alpha-quartz GeO2 (space group P3121, no. 152), interstitial tantalum atom / G0W0@r2SCAN + r2SCAN relaxation energies (remark: a lower state may be missing; spin-orbit coupling matters here, and is left out; less sure for a partly filled d or f shell; an unsure finite-size correction; a charge may not be stable; the host's gap may be too narrow; the guest may have taken a host atom's site; not converged with the cell's size; not checked against measurements) / transition level above valence band (+5/+4): 1.59 eV / transition level above valence band (+4/+3): 1.26 eV
SiH3F* → SiH3* + F* on Ru(0001) / harmonic transition-state theory on optB88-vdW//rev-vdW-DF2 (remark: the same calculation in rev-vdW-DF2 missed its lab check on barriers; it probably has a faster way to split; only an estimate, as no saddle converged; a reactant or product has no intact minimum) / log10 of the backward rate constant in s⁻¹ (300 °C, per site at unit coverages): 8.2
a-In–Ga–Zn–O with cation ratio In:Ga:Zn = 3:1:2, Zn atom (neighbours O at 1.93, 1.95 and 2.04 Å; H at 1.63 Å; nearest metal Zn at 2.88 Å; 1.63 Å from the defect) at an O vacancy holding one H (charge -1; as H on metal; the missing O was bonded to 2 In, 1 Ga and 1 Zn; nearest metals Zn at 1.9 Å, Ga at 2.0 Å, In at 2.1 Å, In at 2.4 Å and Ga at 3.4 Å) / r2SCAN (remark: such values missed their lab check; a learned potential made the glass; it may ionize in a larger cell; metals trap two of the electrons, and in HSE06 such forms are almost never as stable as charge +1) / quadrupole coupling C_Q of ⁶⁷Zn: 14.9 MHz / field-gradient asymmetry η: 0.44
gas-phase oxidative addition MoCp2 + CH3OH → MoH(CH3O)Cp2 / ωB97M-V//ωB97X-D3(BJ) (remark: this method missed its lab check on activation energies) / activation enthalpy at 298 K (from separated reactants, singlet path): 55.0 kJ/mol
a-In–Ga–Zn–O with cation ratio In:Ga:Zn = 1:1:2, In atom (bonded to 5 O at 2.06 to 2.29 Å), defect-free quenched configuration #3 / r2SCAN with semicore states (remark: such values missed their lab check, which had only other elements; a learned potential made the glass) / quadrupole coupling C_Q of ¹¹⁵In: -316 MHz
a-Al2O3 (7.2 OH/nm²), C atom (in C12H33HfN4; bonded to 2 H, N and C; C-N 1.48 Å, C-C 1.52 Å) of reacted Hf(NEtMe)4 (turned into C12H33HfN4 (with H from the slab, on O)), at a coverage of 0.45/nm² / r2SCAN+rVV10 (remark: one small patch, and a learned potential made the glass; the surface is metastable, as it has a lower form; other products may be lower) / shortest bond length C-H: 1.09 Å / longest bond length C-H: 1.10 Å / height above the adsorbate-free surface's top heavy atom: 0.8 Å
(CH3)3CN-covered Si-terminated NbSi2(10-12), surface cell area 1.53 nm² / r2SCAN+rVV10//rev-vdW-DF2 (remark: not checked against measurements; the surface itself rearranges; may be far too high, as forms that rebuild the surface were set aside) / mean formation energy per adsorbate (4.6 per nm², against CH4(g), NH3(g) and H2(g)): 3.16 eV
4H-SiC (space group P63mc, no. 186), interstitial rhodium atom, μ_tot(q = 0) = 1 μB, μ_tot(q = -1) = 0 μB / HSE06 (remark: such values missed their lab check) / relaxation energy (charge 0, from the geometry of charge -1): 0.73 eV / Huang Rhys factor (charge 0, from the geometry of charge -1): 26 / effective phonon energy (charge 0, along the 0/-1 configuration coordinate): 26 meV / relaxation energy (charge -1, from the geometry of charge 0): 0.61 eV / Huang Rhys factor (charge -1, from the geometry of charge 0): 18 / effective phonon energy (charge -1, along the 0/-1 configuration coordinate): 31 meV
alpha-Ti, magnesium-vacancy complex, lowest-energy state along the hop path / RPBE (remark: a rival form or path lies close; the same calculation in PBEsol missed its lab check) / relaxation volume: -2.9 Å³
substitutional Mn atom in the top layer of W(110) / rev-vdW-DF2 (remark: this method missed its lab check on pure metals) / substitution energy (Mn taken from a free Mn atom, W returned to solid W): -3.85 eV / segregation energy (from the like site 4.4 Å deep, negative if this site is favored): -0.55 eV
Ni8Bi8SI (space group P4, no. 75), relaxed using the r2SCAN functional / PBEsol + Boltzmann transport with a constant mean free path (remark: the same calculation in r2SCAN missed its lab check; so anisotropic that a polycrystal's value can lie far from the mean) / apparent carrier density from the size of the mean Hall coefficient at 295 K: 1.80 ×10²² cm⁻³ / Hall mobility at 295 K per nm of mean free path: 1.24 cm²/(V s)
gas-phase reaction TaMe5 + NH3 → TaMe4(NH2) + CH4 / PBE0-D3(BJ) / magnitude of the transition state's imaginary frequency: 1324 cm-1 / N-H distance in the transition state (breaking bond): 1.319 Å / Ta-C distance in the transition state (breaking bond): 2.468 Å / C-H distance in the transition state (forming bond): 1.385 Å / Ta-N distance in the transition state (forming bond): 2.167 Å